Calculated properties

formula & symmetry & method & result \\
\hline
Al2CS & I-42d & optB86b-vdW & net magnetization 0.00 μB/atom \\
Fe3Ni2 & P4/mmm & r²SCAN+rVV10, from the optical spectrum & plasma frequency of the Drude term 6.74 eV \\
(10-10)-oriented LiSrCd4 surface & P-6m2 & r2SCAN meta-GGA & surface formation energy 0.63 J/m^2 \\
Cd2Ta2O7 (cadmium pyrotantalate) & Fd-3m & r2SCAN meta-GGA & net magnetization 0.00 μB/atom \\